First-principles data

We ran GGA-PBEsol on Fe_5 on clean Ti-terminated TiN(111) (most stable structure that is 3D or stands on the surface) (remark: the slab's magnetism may be an artefact) and found that its shortest Fe-Fe distance within the cluster is 2.23 Å, its shortest distance to a surface Ti atom is 2.44 Å, its net Bader charge on the cluster is -2.01 e, its net Hirshfeld spin moment on the cluster is 12.2 μB and its adhesion energy against the free cluster frozen in this shape (positive if bound) is 10.51 eV.
We ran scalar-relativistic r2SCAN on the Co–Cu pair (neutral atoms, isolated) (lowest state found, V(r)/(Z_1Z_2e²/4πε_0r)) (remark: not checked against measurements; r2SCAN's free Co atom has a configuration that isn't the lowest in CCSD(T)) and found that its screening function (1.5 Å apart) is 0.000721, its screening function (1.6 Å apart) is 0.000343, its screening function (1.8 Å apart) is -0.000103 and its screening function (2 Å apart) is -0.000308.
When the Re_Zr defect in monoclinic zirconium(IV) oxide (spin state with total moment 2 μB for defect charge -1 and 1 μB for defect charge -2, metastable form of the defect at charge -2) is calculated with HSE06 (remark: one charge is never the lowest (negative U); the carrier changes its orbital on the way; from an extrapolated curve; such barriers missed their lab check, and real ones can be far lower), the classical capture barrier from the configuration-coordinate curves (electron capture at charge -1) is 0.22 eV and the Marcus capture barrier (electron capture at charge -1) is 0.23 eV.
We ran RPBE on wolfram (space group Im-3m) (shear plane (123), shear direction [11-1], remaining stresses zero) (remark: not checked against measurements) and found that its engineering shear strain at the peak stress is 21 %.